Computed values

When CaC2O2N2 (R3c) is calculated with r2SCAN, the calculated least direct gap is 4.33 eV. When RbNdO2 (R-3m) (at 300 K) is calculated with r2SCAN, the median speed (heat carriers along the worst direction) is 1.5 km/s and the median lifetime (heat carriers along the worst direction) is 10 ps.